Simulation summary

Crystal, Theory, E_surf [J/m2]
thallium indium sulfide-II (101̄4) surface, DFT-PBEsol, 0.27